Compound; Symmetry; measured; Functional; Result
rock-salt BaSe; Fm-3m; formation enthalpy -89 kcal/mol (298.15 K); r2SCAN+D3; ΔHf -2.41 eV/atom
Nb4AlC3; P63/mmc; a = 3.123, c = 24.109 Å (413 MAX phase); GGA-PBE; "a-axis length 3.148 angstrom; length of lattice vector c 24.308 angstrom"